{"compound": "CdSb2O6", "space_group": "P-31m", "system": "Va_O⁰, supercell size: 27 atoms", "method": "DFT-PBEsol", "mean radial displacement of the defect's first coordination shell (positive outward) [Å]": -0.072, "displacement d_max of the most displaced host atom [Å]": 0.103}
{"compound": "TiSn2S2Se4", "space_group": "C2/m", "method": "r2SCAN+SOC", "remark": "doubtful: it includes the strain energy of another functional's geometry", "ΔHf [eV atom⁻¹]": -0.69}
{"compound": "TaW", "space_group": "Fd-3m", "system": "(311) surface, 7.7 Å film", "method": "DFT-PBEsol", "work function φ [eV]": 4.11}
{"compound": "KLi7O4", "space_group": "P-43m", "method": "DFT-r2SCAN", "effective mass of electrons [mₑ]": 0.61}
{"compound": "RbGeVCl6", "space_group": "P312", "method": "HLE16", "remark": "doubtful", "directionally averaged hole effective mass (harmonic mean) [mₑ]": 5.289}
{"compound": "MgYPd4SnPb", "space_group": "C2/m", "method": "SevenNet-0 (machine-learned potential)", "S-wave velocity of the polycrystalline material [km/s]": 1.278, "θD^el [K]": 161.4}
{"compound": "LaIrGe2Si", "space_group": "I4mm", "method": "DFT-PBEsol", "C33 [GPa]": 190.0, "C44 [GPa]": 60.26, "VRH Poisson's ratio": 0.284, "isotropic aggregate VP [km/s]": 4.753, "S-wave velocity of the polycrystalline material [km/s]": 2.609, "θD^el [K]": 324.9}
{"compound": "Mn2CrCGe", "space_group": "I4/mcm", "system": "(100) facet, 7.8-Å-thick slab", "method": "vdW-DF", "remark": "doubtful: it includes the strain energy of another functional's geometry", "γ_surf [J/m2]": 1.74}
{"compound": "YSc3Sb3Te", "space_group": "Amm2", "method": "PET-OMat-S (machine-learned potential)", "average volume per atom [A^3/atom]": 26.6}
{"compound": "BaTi4S8", "space_group": "R-3m", "method": "DFT-HSE06", "ΔHf [eV atom⁻¹]": -1.69}
{"compound": "Nb3Mo13", "space_group": "Pm-3m", "system": "Va_Mo⁰ (site 4 of 4), 32-atom host supercell, Mo-rich regime", "method": "PET-OMAD-S (machine-learned potential)", "formation energy [eV]": 3.02}
{"compound": "Nb4Ru5Ir", "space_group": "P-1", "method": "WC", "theoretical VBM–CBM gap [eV]": 0.00}
{"compound": "GaAlSe3", "system": "two-dimensional structure", "method": "WC", "EA [eV]": 4.35}
{"compound": "Ni7Sn8", "space_group": "P2/m", "system": "neutral Ni vacancy (site 1 of 5), 30-atom cell", "method": "DFT-r2SCAN", "mean radial displacement of the defect's first coordination shell (positive outward) [Å]": -0.055, "displacement d_max of the most displaced host atom [Å]": 0.142}
{"compound": "IrSn2", "space_group": "Fm-3m", "system": "Mg_Sn, substitution level 1/16", "method": "optB88-vdW", "DOS within ~0.4 eV of EF [states/eV per atom]": 0.473}
{"compound": "Sr2AlBiO6", "space_group": "I4/m", "system": "(100) facet, 5.6-Å-thick slab", "method": "r2SCAN+rVV10", "γ_surf [J/m2]": 1.26}